Simulation summary

tetragonal Pb4ZnS5 in I4, in the Pb4CdS5 lattice; LDA; calculated band gap: 0.93 eV